According to LAK, oxygen vacancy in TiN(001)/amorphous HfO2/TiN(001) capacitor stack with 5.2 nm⁻² of additional oxygen (7.8 Å from the electrode's outer plane at interface 1, in the amorphous HfO2, at a site bonded to 4 Hf, 8.6×10¹³ per cm²) (remark: one site in one model; the defect moves or rebonds away from this site; includes another atom's leaving its site) has a defect charge state in electronic equilibrium with the electrode of 2 e and a ΔN_Bader of the electrode due to the defect (positive for electrons gained) of 0.64.